First-principles data

At the HSE06 on r2SCAN geometries level, an O atom (bonded to 3 In and 1 Ga at 2.08 to 2.25 Å) in amorphous In-Ga oxide (In:Ga = 1:1) (defect-free, quenched sample 6) (remark: such values missed their lab check; a learned potential made the glass; the sign means little, as η is near 1) shows a ¹⁷O quadrupole coupling C_Q (eQV_zz/h) of -1.62 MHz. At the HSE06 on r2SCAN geometries level, an H atom (neighbours Zn at 1.66 Å (which has 3 O), Zn at 1.79 Å (4 O); nearest O at 2.59 and 2.77 Å) at interstitial H (charge -1; as H on metal; nearest metals Zn at 1.7 Å, Zn at 1.8 Å, Zn at 2.9 Å, Zn at 2.9 Å and In at 3.1 Å) in a-InGaZnO (In:Ga:Zn = 5:1:6) (remark: such values missed their lab check, which had only other elements; a learned potential made the glass; usually not the lowest form at this charge) shows a nuclear quadrupole coupling constant C_Q of ²H of 0.062 MHz and an EFG asymmetry parameter η of 0.30.